Within r²SCAN+rVV10, tetragonal Hg2GeSiAs4 (I-4, #82) (at 600 K) is found to have a median free path ℓ of the phonons that carry heat of 4.5 nm, a median vg of heat-carrying phonons of 1.6 km s⁻¹ and a median relaxation time τ of the heat carriers of 3.0 ps.
Within r²SCAN+rVV10, tetragonal BaAu2S2 (I4_1/amd, #141) (at 300 K) is found to have a median free path ℓ of the phonons that carry heat of 9.2 nm, a median vg of heat-carrying phonons of 1.1 km s⁻¹ and a median relaxation time τ of the heat carriers of 8.7 ps.
defect stannite ZnGa2Se4 (at 600 K) was studied in r2SCAN meta-GGA, where its median free path ℓ of the phonons that carry heat equals 43 nm, its median vg of heat-carrying phonons equals 2.1 km s⁻¹ and its median relaxation time τ of the heat carriers equals 20 ps.
Within r2SCAN meta-GGA, TbN (Fm-3m) (at 600 K) is found to have a median free path ℓ of the phonons that carry heat of 7.9 nm, a median vg of heat-carrying phonons of 2.9 km s⁻¹ and a median relaxation time τ of the heat carriers of 3.1 ps.